First-principles data

WMo2S6, sheet by HISS -> theoretical band gap 2.2 eV
LaAgSb [P63/mmc] by BEEF-vdW -> E_form -0.8 eV atom⁻¹
Y6LuGaO [F-43m] by GGA-PBEsol -> E_form -0.7 eV atom⁻¹
L12 uranium trialuminide by HSE -> total magnetic moment per atom 0.0 μB per atom
ordered ZrVSi0.5Ge0.5 [I4mm] by GAM -> E_form -0.8 eV atom⁻¹
Cu2Fe2TeO6 [C2/m] by HSE -> E_form -0.9 eV atom⁻¹
MgHf2O5 [Cmcm] by r²SCAN (remark: doubtful) -> reciprocal of the direction-averaged inverse hole effective mass 1.050 m_e
LaAuO2 [Pnnm], +1.5% biaxial strain in the (010) plane, other dimensions held by optB88-vdW -> theoretical band gap 2.5 eV
C8H9NO [P-1] by HISS -> theoretical direct gap Eg,dir 5.002 eV
RhAu [I41/amd] by optPBE-vdW -> E_form 0.2 eV atom⁻¹
ordered HfGe0.5Si0.5O4 [P2/m], on the lattice of Hf2SnSiO8 by r²SCAN -> reciprocal of the direction-averaged inverse hole effective mass 1.791 m_e
La2Pt4InCd3 [P-4m2] by r²SCAN (remark: doubtful) -> N(E) within ~0.2 eV of EF 0.512 states/eV per atom
Pt5Si3 [Pbam] by r2SCAN+SOC -> N(E) within ~0.4 eV of EF 0.295 states/eV per atom
Cl (elemental chlorine) [I-43m] by DD-RSH-CAM -> theoretical direct gap Eg,dir 7.746 eV
Pb2MgSi2O7 [P-421m] by GGA-PBEsol -> density 5.915 g/cc, mean nearest-neighbor separation 1.776 Å, length of lattice vector a 8.053 Å, cell parameter along the c axis 5.254 Å, average distance from the Pb site to its 8 nearest neighbors 2.722 Å
NpRh2Ge2 [I4/mmm], +3% uniaxial strain along [001] by PBEsol+SOC -> N(E) within ~0.2 eV of EF 1.462 states/eV per atom, largest atomic spin magnetic moment 3.327 Bohr magnetons, maximum absolute site-resolved orbital moment m_orb 3.261 Bohr magnetons
Ni4RhAl5 [P4/mmm] by LDA (VWN) -> N(E) within ~0.2 eV of EF 0.380 states/eV per atom
TaMo15 [Pm-3m] by LDA -> N(E) within ~0.4 eV of EF 0.625 states/eV per atom
WMo3S6Se2 [Imm2], at 0.5 GPa by r2SCAN+D3(BJ) -> electron band mass 0.62 m_e
Sn2As2Se5 [P-3m1], +4.5% shear strain between [1-100] and [0001] by rev-vdW-DF2 -> strain-induced change in total energy 4.562 meV per atom, shear stress component 1.024 GPa
Li2MnZrSe4 [P2/m], spins ferromagnetic by r²SCAN -> length of lattice vector a 6.676 Å, b-axis lattice constant 3.848 Å, cell parameter along the c axis 6.749 Å, density 4.830 g/cc, mean nearest-neighbor separation 2.704 Å, conventional-cell β 109.3 degrees
HfCoPdIn [P42/mmc] by GGA-PBEsol (remark: doubtful) -> N(E) within ~0.4 eV of EF 0.661 states/eV per atom, spin polarization ratio near the Fermi energy -7.52 %, largest atomic spin magnetic moment 0.725 Bohr magnetons, configurational energy (F-43m ordering taken as zero) -13.03 meV per atom
NbRuCoIr [F-43m] by HSE -> theoretical band gap 0.0 eV
ordered VNbS2.5Se1.5 [Pm], no spin by HSE06+D3(BJ) -> theoretical band gap 0.0 eV